DFT results

We ran TASK on r²SCAN+rVV10 geometries on an orthorhombic (Pca2_1) HfO2(111) ferroelectric capacitor with Ru(0001) electrodes at zero bias (6 cation planes thick, hcp Ru strained to fit the film, abrupt single-domain model, polarization counted from cubic fluorite, with 1/2 H added for each outermost cation at its top interface) (remark: not checked against measurements) and found that its ferroelectric modulation of the two-interface mean electron barrier (P↑ minus P↓) is -0.16 eV.

We ran RPBE on r²SCAN+rVV10 geometries on a shorted capacitor of wurtzite Al0.67Sc0.33N (0001) on Al(111) and under Ru(0001) (8 cation planes thick, ordered alloy with zigzag chains of the rarer cation, fcc Al and hcp Ru strained to fit the film, abrupt single-domain model) (remark: not checked against measurements; an electrode reconstructed) and found that its ferroelectric modulation of the two-interface mean electron barrier (P↑ minus P↓) is 0.29 eV and its energy difference between polarization states (up minus down) is -1.07 J m-2.

We ran r²SCAN+rVV10 on a shorted capacitor of wurtzite Al0.67Sc0.33N (0001) on W(110) and under Al(111) (8 cation planes thick, ordered alloy with zigzag chains of the rarer cation, bcc W and fcc Al strained to fit the film, abrupt single-domain model) (remark: not checked against measurements; an electrode reconstructed) and found that its ferroelectric modulation of the two-interface mean electron barrier (P↑ minus P↓) is -0.23 eV, its energy difference between polarization states (up minus down) is 0.38 J m-2 and its V_TE at which both polarities are equally favorable in energy (first-order estimate) is -0.17 V.

When the Mo(110)/wz-Al0.67Sc0.33N(0001)/Mo(110) heterostructure under short-circuit conditions (8 cation planes thick, ordered alloy with zigzag chains of the rarer cation, bcc Mo strained to fit the film, single domain, with Mg in place of all the outermost cations at its top interface) is calculated with RPBE on r²SCAN+rVV10 geometries (remark: not checked against measurements; an interface reacted), the ferroelectric modulation of the two-interface mean electron barrier (P↑ minus P↓) is -0.52 eV and the energy difference between polarization states (up minus down) is 0.82 J m-2.

We ran LDA on r²SCAN+rVV10 geometries on a shorted capacitor of polar (Pca21) ZrO2 (001) between Mo(110) electrodes (8 cation planes thick, bcc Mo strained to fit the film, abrupt single-domain model, polarization counted from cubic fluorite, with 1 O removed for each outermost cation at its top interface) (remark: not checked against measurements; a band edge may be pinned at the Fermi level) and found that its ferroelectric modulation of the two-interface mean electron barrier (P↑ minus P↓) is -0.36 eV.

We ran LDA on r²SCAN+rVV10 geometries on an orthorhombic (Pca2_1) ZrO2(001) ferroelectric capacitor with Ti-terminated TiN(111) electrodes at zero bias (8 cation planes thick, rock-salt TiN strained to fit the film, abrupt single-domain model, polarization counted from cubic fluorite, with 1/2 F added for each outermost cation at its top interface) (remark: not checked against measurements; a band edge is near the Fermi level in r2SCAN+rVV10, so carriers may spill into the film; electrons in the film probably pin an interface's barrier) and found that its ferroelectric modulation of the two-interface mean electron barrier (P↑ minus P↓) is 0.26 eV.

We ran LDA on r²SCAN+rVV10 geometries on a shorted capacitor of tetragonal (P4mm) PbTiO3 (001) between Co-ended CoAl(001) electrodes (16 cation planes thick, ending in TiO2 below and PbO above, CsCl-type CoAl strained to fit the film, abrupt single-domain model) (remark: not checked against measurements; carriers spilled into the film in r2SCAN+rVV10, so barriers and fields reflect a pinned band edge, not the interface; sensitive to spin) and found that its ferroelectric modulation of the two-interface mean electron barrier (P↑ minus P↓) is 0.14 eV.

We ran RPBE on r²SCAN+rVV10 geometries on the short-circuited TiN(111)/wz-Al0.67Sc0.33N(0001)/TiN(111) heterostructure with each electrode terminated by its Ti plane (8 cation planes thick, ordered alloy with zigzag chains of the rarer cation, rock-salt TiN strained to fit the film, single domain, with Y in place of all the outermost cations at its top interface) (remark: not checked against measurements; the electrode is strained by up to 5.6%; an interface reacted; carriers spilled into the film in r2SCAN+rVV10, so barriers and fields reflect a pinned band edge, not the interface) and found that its ferroelectric modulation of the two-interface mean electron barrier (P↑ minus P↓) is 0.26 eV.

We ran r²SCAN+rVV10 on polar o-phase (Pca21) Hf0.5Zr0.5O2(001) with RuAl(110) top and bottom contacts shorted together (8 cation planes thick, ordered alloy, CsCl-type RuAl strained to fit the film, abrupt single-domain model, polarization counted from cubic fluorite, with 1/2 O removed and 1/2 F added for each outermost cation at its top interface) (remark: not checked against measurements) and found that its ferroelectric modulation of the two-interface mean electron barrier (P↑ minus P↓) is 0.37 eV, its energy difference between polarization states (up minus down) is -0.26 J m-2 and its V_TE at which both polarities are equally favorable in energy (first-order estimate) is 0.22 V.

When the short-circuited Rh/o-Hf0.5Zr0.5O2/Rh heterostructure (polar Pca2_1 phase, all layers (111)-oriented) (6 cation planes thick, ordered alloy, fcc Rh strained to fit the film, abrupt single-domain model, polarization counted from cubic fluorite, with 1/2 O removed and 1/2 N added for each outermost cation at its top interface) is calculated with TASK on r²SCAN+rVV10 geometries (remark: not checked against measurements), the ferroelectric modulation of the two-interface mean electron barrier (P↑ minus P↓) is -0.18 eV.

When an orthorhombic (Pca2_1) Hf0.5Zr0.5O2(001) ferroelectric capacitor with Ti-terminated TiN(111) electrodes at zero bias (8 cation planes thick, ordered alloy, rock-salt TiN strained to fit the film, abrupt single-domain model, polarization counted from cubic fluorite, with 1/2 O removed and 1/2 N added for each outermost cation at its top interface) is calculated with r²SCAN+rVV10 (remark: not checked against measurements), the ferroelectric modulation of the two-interface mean electron barrier (P↑ minus P↓) is 0.00 eV, the energy difference between polarization states (up minus down) is -0.13 J m-2 and the V_TE at which both polarities are equally favorable in energy (first-order estimate) is 0.14 V.

We ran TASK on r²SCAN+rVV10 geometries on the Pt(111)/wz-AlN(0001)/Pt(111) heterostructure under short-circuit conditions (8 cation planes thick, fcc Pt strained to fit the film, single domain, with 1/3 F added for each outermost cation at its top interface) (remark: not checked against measurements; an electrode reconstructed; an interface reacted) and found that its ferroelectric modulation of the two-interface mean electron barrier (P↑ minus P↓) is -0.16 eV.